First-principles data

A freestanding sheet of PdPtSe2S2 was studied in HSE06@PBE, where its calculated band-gap energy equals 2.09 eV.

InAlO3 (P6_3/mmc, no. 194) was studied in HSE06@PBE, where its calculated band-gap energy equals 3.99 eV.